Crystal & Method & Remark & Valence offset (film less substrate) [eV] & Conduction offset (film less substrate) [eV] & measured \\
\hline
bixbyite Gd$_2$O$_3$ (110) on a cubic Cu$_3$TaS$_4$ (110) substrate & r2SCAN+rVV10 with HSE06 band edges & 4f levels left out & -1.24 & 1.31 & - \\
cubic SrCl$_2$ (111) on a tetragonal SrAu$_2$O$_4$ (110) substrate & r2SCAN+rVV10 with HSE06 band edges & - & -1.06 & 2.46 & - \\
cubic ZnS (110) on a tetragonal CdZnTe$_2$ (100) [zincblende (110)] substrate & r2SCAN+rVV10 with HSE06 band edges & - & -1.24 & 0.639 & - \\
SiO$_2$ (100) [P4$_1$2$_1$2] on an orthorhombic ScAlO$_3$ (100) substrate & r2SCAN+rVV10 with HSE06 band edges & - & -1.73 & -0.711 & - \\
rhombohedral CdCl$_2$ (0001) on a rhombohedral RbHoSe$_2$ (10-14) substrate & r2SCAN+rVV10 with HSE06 band edges & 4f levels left out & -4.02 & -1.72 & - \\
NaCl-type KI (100) on a rhombohedral RbLuSe$_2$ (0001) substrate & r2SCAN+rVV10 with HSE06 band edges & - & -2.99 & -0.938 & - \\
orthorhombic Ba$_2$PdF$_6$ (100) on a tetragonal PrOCl (001) substrate & r2SCAN+rVV10 with HSE06 band edges & 4f levels left out & -0.883 & -2.75 & - \\
cubic CaO (100) on a scheelite HfGeO$_4$ (001) substrate & r2SCAN+rVV10 with HSE06 band edges & - & 1.15 & 0.224 & - \\
tetragonal SrHCl (001) on a tetragonal Rb$_2$HgO$_2$ (001) substrate, fit 2 & r2SCAN+rVV10 with HSE06 band edges & - & -3.12 & -1.48 & - \\
rhombohedral MoS$_2$ (0001) on a cubic CsF (100) substrate & r2SCAN+rVV10 with HSE06 band edges & - & 1.35 & -4.59 & - \\
B1 MgO (100) on an orthorhombic Nd$_2$S$_3$ (101) substrate & r2SCAN+rVV10 with HSE06 band edges & 4f levels left out & -1.70 & 3.56 & - \\
cubic Li$_2$Se (110) on a cubic Li$_2$S (110) substrate, fit 3 & r2SCAN+rVV10 with HSE06 band edges & - & 0.762 & 0.114 & - \\
trigonal BeF$_2$ (10-10) on an orthorhombic ScAlO$_3$ (110) substrate & r2SCAN+rVV10 with HSE06 band edges & - & -2.80 & 1.73 & - \\
antifluorite Li2O (111)/rhombohedral LiCoO2 (0001) heterojunction & r2SCAN+rVV10 with HSE06 band edges & - & 0.232 & 2.65 & the interface of Li2O with LiCoO2: valence band offset = 1.4 eV (in size, film, Li2O sputter-deposited on LiCoO2, XPS core levels) \\
Ia-3 In2O3(110) on Ia-3 Y2O3(110) & r2SCAN+rVV10 with HSE06 band edges & - & 0.162 & -2.91 & - \\
P63mc CdBr2(0001) [4H polytype] on P63mc CdS(10-10) & r2SCAN+rVV10 with HSE06 band edges & - & -1.67 & 0.0233 & - \\